First-principles data

When the cyclic adsorbate cyclo[C(CH2CH3)CH2CH2CH2CH2CH] on a Mo(321) slab is calculated with detailed balance with unit sticking on optB88-vdW//rev-vdW-DF2 (remark: the same calculation in rev-vdW-DF2 missed its lab check on binding energies), the log10 of the desorption rate constant in s⁻¹ (200 °C) is -1.9, the log10 of the desorption rate constant in s⁻¹ (300 °C) is 1.6 and the log10 of the desorption rate constant in s⁻¹ (400 °C) is 4.1.